According to DFT-r2SCAN, Y15Ge16VO56 (Cm) has a formation energy of -2.81 eV/atom.